DFT results

* Pt2PdSi (Cmcm): r²SCAN enthalpy of formation -0.6 eV atom⁻¹
* Tl2ZnF4 (I4/mmm): r²SCAN enthalpy of formation -2.2 eV atom⁻¹
* NiTiMg2H4 (P4/mmm, tetragonal): GGA-PBEsol enthalpy of formation -0.3 eV atom⁻¹
* Pb2ScSbO6 (R3): HSE enthalpy of formation -1.9 eV atom⁻¹
* BN (boron nitride) (P-6m2, hexagonal): r²SCAN enthalpy of formation -1.4 eV atom⁻¹; vs expt.: BN (phase not stated): formation enthalpy = -254.1 kJ/mol (298 K)
* Si2AsPCl2 (Pm, monoclinic): r2SCAN+D4 enthalpy of formation -0.7 eV atom⁻¹
* CuTlSb2Te4 (R3m, rhombohedral): r²SCAN enthalpy of formation -0.2 eV atom⁻¹
* PuCl2 (P42/mnm, tetragonal): r2SCAN+rVV10 enthalpy of formation -2.2 eV atom⁻¹
* Zn4MgCa (F-43m, cubic): r²SCAN enthalpy of formation -0.2 eV atom⁻¹
* InSb5 (P-3m1, trigonal): r2SCAN+rVV10 enthalpy of formation 0.0 eV atom⁻¹
* BaSbAsO6 (P312, trigonal): r²SCAN enthalpy of formation -2.0 eV atom⁻¹
* PtRbTe (P63/mmc, hexagonal): r²SCAN enthalpy of formation -0.7 eV atom⁻¹
* In4Sc2O9 (P-3c1, trigonal): r²SCAN enthalpy of formation -2.5 eV atom⁻¹
* Dy2OSe2 (Pnma, orthorhombic): r²SCAN enthalpy of formation -2.8 eV atom⁻¹
* ThPtSb (F-43m): r²SCAN enthalpy of formation -1.1 eV atom⁻¹
* Y2Te5O13 (P-1, triclinic): r2SCAN+rVV10 enthalpy of formation -1.9 eV atom⁻¹
* AuBaLi8 (Amm2, orthorhombic): r2SCAN+rVV10 enthalpy of formation -0.1 eV atom⁻¹
* double perovskite MgLa2GeO6: HSE enthalpy of formation -2.9 eV atom⁻¹
* MgNb2B4 (Immm): r²SCAN enthalpy of formation -0.5 eV atom⁻¹
* ScHgAgI6 (P312, trigonal): r2SCAN+rVV10 enthalpy of formation -0.8 eV atom⁻¹
* Ni2SbTe2 (P63/mmc, hexagonal): r2SCAN+rVV10 enthalpy of formation -0.3 eV atom⁻¹
* BiO2 (bismuth dioxide) (C2/c, monoclinic): r²SCAN enthalpy of formation -1.1 eV atom⁻¹
* Hg3SiTe2F6 (P-3m1, trigonal), spin-unpolarized: r²SCAN enthalpy of formation -2.0 eV atom⁻¹
* Cd2P3I (C2/c, monoclinic): r²SCAN enthalpy of formation -0.3 eV atom⁻¹
* AlLiC (P63mc, hexagonal): r²SCAN enthalpy of formation -0.1 eV atom⁻¹
* MoSeS (molybdenum sulfide selenide) (P3m1, trigonal): vdW-DF3-opt2 enthalpy of formation -0.8 eV atom⁻¹
* Cr6IrSi (Pm-3): r²SCAN enthalpy of formation -0.1 eV atom⁻¹
* Ca2GaH2 (I4/mmm): r2SCAN+rVV10 enthalpy of formation -0.5 eV atom⁻¹
* Ca2ZnH6 (Fm-3m): DFT-LDA enthalpy of formation -0.5 eV atom⁻¹
* NaPb2SbS4 (Cm): r²SCAN enthalpy of formation -0.7 eV atom⁻¹
* ZnKC3Sb (P-3m1, trigonal): r2SCAN+rVV10 enthalpy of formation -0.2 eV atom⁻¹
* Pd7Ti (Fm-3m, cubic): r²SCAN enthalpy of formation -0.3 eV atom⁻¹